Simulation summary

Crystal  Case  Functional  Remark  Result
bare monoclinic HfO2(-111)  reaction TaCl5 → TaCl4* + Cl* (dissociative adsorption), 1.31 nm² cell  r2SCAN+rVV10  charges from the smooth valence density  total Bader charge of the atoms that came from the gas (at the transition state) -0.26 e; total Bader charge of the atoms that came from the gas (with the products adsorbed) -0.37 e
chlorinated (0001) surface of α-Al2O3 bearing 5.1 terminal chlorine atoms and 5.1 bridging OH groups per square nanometer  etch step *AlCl + HCl(g) → *AlCl-Cl + H (on 1 O) (HCl splitting its H-Cl bond), simulation box with 1.37 nm² in-plane area  r2SCAN+rVV10  charges from the smooth valence density  total Bader charge of the atoms that came from the gas (at the transition state) -0.08 e; total Bader charge of the atoms that came from the gas (with the products adsorbed) -0.10 e
hydroxylated monoclinic ZrO2(001), with 7.5 bridging OH per nm²  etch step HF(g) → F (on 1 Zr) + H (on 1 O) (HF splitting its H-F bond, starting over Zr and O), 1.07 nm² cell  r2SCAN+rVV10  charges from the smooth valence density  total Bader charge of the atoms that came from the gas (with the products adsorbed) -0.10 e
bare (0001) surface of β-Si3N4  etch step F2(g) → 2 F (each on 1 Si) (F2 breaking its F-F bond), simulation box with 1.50 nm² in-plane area  r2SCAN+rVV10  the surface is metastable, as it has a lower form; charges from the smooth valence density  total Bader charge of the atoms that came from the gas (with the products adsorbed) -1.68 e
bare (110) surface of InP  etch step HF(g) → F (on 1 In) + H (on 1 P) (HF splitting its H-F bond, starting over In and P), simulation box with 1.47 nm² in-plane area  r2SCAN+rVV10  charges from the smooth valence density  total Bader charge of the atoms that came from the gas (at the transition state) -0.45 e; total Bader charge of the atoms that came from the gas (with the products adsorbed) -1.14 e